B2NAs (space group C2), freestanding sheet, number of layers: 2 by r2SCAN+D3(BJ) => mean nearest-neighbour distance 1.589 angstrom, z_max − z_min of the atomic positions 6.687 angstrom, mean spacing of neighbouring layers 4.522 angstrom
CoRhF6 (11-20) (space group R-3), 9.9 Å slab by DFT-HSE06 => maximum atom-resolved spin moment 3.273 Bohr magnetons
ordered Sc0.5Al0.5N (space group P4/nmm) by HSEsol => computed energy band gap 1.22 eV
UPS (space group P4/nmm), neutral vacancy on the phosphorus sublattice (V_P), cell size N_atoms = 24 by DFT-HSE06 (remark: doubtful) => net spin magnetization integrated over the cell 18.62 Bohr magnetons
ordered Li2S0.5Se0.5 (space group P4/mmm), nitrogen-for-sulfur substitution (N_S), on 1 of 4 sublattice sites by DFT (LDA) => net spin magnetization integrated over the cell 1 Bohr magnetons, maximum atom-resolved spin moment 0.468 Bohr magnetons
Zr2TiPd2Ni2As4 (space group P1), neutral Ni-on-Zr antisite (11-fold site), 33-atom cell, from the pure elements by DFT-HSE06 (remark: doubtful: it includes the strain energy of another functional's geometry) => defect formation energy 3.75 eV
Ag3Cu, slab model of the (0001) surface, film thickness ~9 Å by DFT-r2SCAN => electron work function 4.48 eV
RhAl3 (space group P42/mnm), neutral vacancy on the aluminum sublattice (V_Al) (8-fold site), 32-atom host supercell, Rh-rich regime by MS0 (remark: doubtful: it includes the strain energy of another functional's geometry) => defect formation energy 1.30 eV
LaNbMnGe2 (100) (space group I-4m2), 4.0 Å slab by DFT-HSE06 => maximum atom-resolved spin moment 3.645 Bohr magnetons
HgZn2S2Se (space group P3m1), silver-for-mercury substitution (Ag_Hg), on 1 of 4 sublattice sites by DFT-r2SCAN (remark: doubtful: the moment doesn't fit the electron count, so bands are partly filled on this k-mesh) => net spin magnetization integrated over the cell 0.556 Bohr magnetons, maximum atom-resolved spin moment 0.090 Bohr magnetons
ordered ZnS0.75Te0.25 (11-20) (space group R3m), 9.8 Å slab by DFT-PBEsol => conduction band minimum below the vacuum level 3.67 eV
BaMnFeAs2 (space group I-4m2) by PBEsol+DMFT => maximum PM-phase persistent d-shell moment 3.439 Bohr magnetons, largest equal-time local magnetic moment of any d shell 3.625 Bohr magnetons
Zr5Zn2Sn (space group Fmmm), neutral zirconium-on-zinc antisite (Zr_Zn), cell size N_atoms = 32 by DFT-PBEsol => electronic density of states near the Fermi level (within about 0.4 eV) 1.154 states/eV per atom
thortveitite-type Y2Si2O7, copper-for-silicon substitution (Cu_Si), on 1 of 6 sublattice sites by r2SCAN+D3(BJ) => net spin magnetization integrated over the cell 3 Bohr magnetons, maximum atom-resolved spin moment 1.135 Bohr magnetons
YbB6 (space group Pm-3m) by DFT-HSE06 (remark: 4f levels left out) => computed min. direct gap 0.186 eV; vs experiment: band gap 0.3 eV (approximate, between B 2p valence and Yb 5d conduction states)
ordered Cs0.5Rb0.5YSe2 (space group P-6m2) by SevenNet-0 (machine-learned potential) => average volume per atom 32.4 Å³/atom
RuNiSi (space group P3m1) by DFT-PBEsol => electronic density of states near the Fermi level (within about 0.4 eV) 0.600 states/eV per atom
Ti2CoPd (space group P4/mmm) by r2SCAN+rVV10 => net magnetic moment μ 0.08 μB/atom
Ta5Sn (space group Cmmm), (010) surface, 20.5 Å film by r2SCAN+SOC => electronic density of states near the Fermi level (within about 0.2 eV) 0.807 states/eV per atom
Sc2GeTe (space group R3m) by vdW-DF3-opt1 => electronic density of states near the Fermi level (within about 0.4 eV) 0.367 states/eV per atom
ordered Ba3Al0.5Ga1.5GeSi (space group P1) by DFT-r2SCAN => ρ_calc 4.813 g/cm3, mean nearest-neighbour distance 2.939 angstrom, unit-cell edge length a 6.672 angstrom, unit-cell edge length b 6.672 angstrom, c-axis lattice parameter 10.46 angstrom, mean interatomic distance between aluminum and its 3 nearest neighbouring atoms 2.536 angstrom
ordered GaP0.125As0.875 (space group R3), germanium-for-gallium substitution (Ge_Ga) (site 2 of 4), on 1 of 16 sublattice sites by DFT-r2SCAN => unit-cell edge length a 9.842 angstrom, c-axis lattice parameter 11.95 angstrom, avg. dopant–NN distance (4 neighbors) 2.546 angstrom, relative change in volume per atom 0.491 %
NiRh3Ag2Cu6 (space group I4mm) by DFT-HSE06 => net magnetic moment μ 0.28 μB/atom
Cd3Zn3S4Se2 (space group P1), neutral selenium self-interstitial (Se_i), 36-atom supercell, elemental reference states by DFT-PBEsol => defect formation energy 1.66 eV
ordered Zr0.5Ti0.5VN2 (space group R-3m) by SevenNet-0 (machine-learned potential) => bulk modulus B0 247 GPa
Pt2Ni2Cu5Al (space group C2) by DFT-r2SCAN => electronic density of states near the Fermi level (within about 0.2 eV) 0.517 states/eV per atom
ordered SrMg0.25Zn0.75 (space group Pmm2) by optPBE-vdW => electronic density of states near the Fermi level (within about 0.4 eV) 0.931 states/eV per atom
Ir3Rh3Pt (0001) (space group R-3), 8.8 Å slab by DFT-r2SCAN => electron work function 5.38 eV
ScAgGe (11-20) (space group P-6m2), 4.3 Å slab by optPBE-vdW (remark: doubtful: it includes the strain energy of another functional's geometry) => surface formation energy 1.06 J m⁻²
In6N2P3As (space group Cm), Si substituting for As, 1 in 4 by r2SCAN+D4 => computed highest occupied to lowest unoccupied eigenvalue gap 0.000 eV
V2CrS4Se2 (space group P3m1) by r2SCAN+rVV10 (remark: doubtful: the moment doesn't fit the electron count, so bands are partly filled on this k-mesh) => maximum atom-resolved spin moment 1.014 Bohr magnetons
TaSn4S7Se3 (space group P3m1), neutral sulfur self-interstitial (S_i), 45-atom supercell, elemental reference states by PET-OMAD-S (machine-learned potential) (remark: doubtful: it includes the strain energy of another functional's geometry) => defect formation energy 1.27 eV